DFT results

DFT (r2SCAN) predicts that NaAg5F6 in C2/m has a cell volume per atom of 14 Å^3/atom. DFT (r2SCAN) gives Ni2AuIn in P4/mmm a cell volume per atom of 14 Å^3/atom.